First-principles data

LiMnAlF$_{6}$ (P-31c, No. 163) / r2SCAN+U / electron effective mass m*: 0.62 m0
BiNiPuO6 (P-31c) / r2SCAN+U / energy offset ΔE to the next same-spin valence band: 0.45 eV
Sr$_{2}$Y$_{3}$Te$_{6}$ (C2/m, No. 12) / r2SCAN+rVV10 / density of states at the Fermi energy including spin-orbit interaction: 0.29 per eV per atom
Cs$_{2}$SiSe$_{3}$ (C2/m, No. 12) / r2SCAN+rVV10 / mean atomic volume: 36.2 Å³/atom
FePd2Zn (P4/mmm) / r2SCAN with spin–orbit coupling / spin magnetization μ₀M: 0.75 T
La$_{2}$Rh$_{3}$PdSn$_{2}$ (P3m1, No. 156) / r²SCAN / calculated SOC-corrected band gap: 0.00 eV
LaPd2Sn2 (C2/m) / r²SCAN / density of states at the Fermi energy: 0.50 per eV per atom
Y4CoGa (C2/c) / r²SCAN / second-order elastic constant C$_{11}$: 102 GPa / second-order elastic constant C$_{12}$: 21.2 GPa / second-order elastic constant C$_{13}$: 18.1 GPa / second-order elastic constant C$_{22}$: 91.4 GPa / second-order elastic constant C$_{23}$: 32.9 GPa / second-order elastic constant C$_{33}$: 103 GPa
HfTaZn$_{4}$ (F-43m, No. 216) / r²SCAN / magnetic moment per atom: 0.00 μ_B/atom
Y$_{3}$IrAu$_{2}$Zn$_{3}$ (P-62m, No. 189) / r²SCAN / ρλ along the worst axis: 19.9 ×10⁻¹⁶ Ω m²
CsCaP3O9 (Pnma) / r²SCAN / V$_{zz}$ at the Cs nucleus: -5.66 ×10²¹ V/m² / η$_{Q}$(Cs): 0.91 / magnitude of the Cs quadrupole coupling constant: 0.469 MHz / highest zero-field quadrupole resonance frequency of the Cs nuclei: 0.092 MHz / V$_{zz}$ at the Ca nucleus: -0.37 ×10²¹ V/m² / η$_{Q}$(Ca): 0.12
LaNiPdGe$_{2}$ (P4/nmm, No. 129) / r²SCAN / occupation n_4d per Pd atom: 9.2 / DOS-weighted average of E − E$_{F}$ over occupied Pd 4d states: -3.39 eV / occupation n_4s per Ge atom: 1.4 / DOS-weighted average of E − E$_{F}$ over occupied Ge 4s states: -8.81 eV / occupation n_4p per Ge atom: 2.9 / DOS-weighted average of E − E$_{F}$ over occupied Ge 4p states: -3.11 eV
Fr$_{3}$CoBr$_{5}$ (I4/mcm, No. 140) / r2SCAN+U+rVV10 / valence-band effective DOS at 300 K: 5.3e+20 per cm³ / energy offset ΔE to the next same-spin valence band: 0.00 eV / energy offset to the valence-band maximum of the other spin channel: 0.01 eV
Rb$_{4}$Ce$_{3}$BiS$_{8}$ (R-3m, No. 166) / r2SCAN+rVV10 shifted to the HSE06 gap / photon energy hν at the 1 per micron onset of direct absorption: 3.29 eV / calculated absorption threshold measured from the band-gap energy: 0.11 eV / photon energy hν at the 10 per micron onset of direct absorption: 5.56 eV / direct optical absorption coefficient α at λ = 589 nm: 0.00 per μm / ideal solar cell efficiency η (thickness L = 0.5 μm, direct absorption): 1.7 %
Cr2Ni5Rh5 (C2/m) / r²SCAN / calculated bandgap: 0.00 eV
Li3BiI6 (C2) / r2SCAN+rVV10 / E_above_hull: 8 meV/atom / E$_{coh}$: 2.64 eV per atom / density: 4.94 g/cc / SOC-corrected formation energy: -0.980 eV per atom